Simulation summary

With r²SCAN+rVV10//rev-vdW-DF2, we obtain for the reaction Hf(CH3O)(MeCp)2(CH3)* + H* → Hf(CH3O)(MeCp)2* + CH4* on Si-terminated HfSi(210) (axes b < c < a) (remark: the same calculation in rev-vdW-DF2 missed its lab check) an activation barrier from the separately adsorbed reactants of 1.90 eV. With HSE, we obtain for Re substituting for Sn in ordered inverse spinel zinc orthostannate in P4_122 a highest stable charge of 3 e and a lowest stable charge of 0.00 e.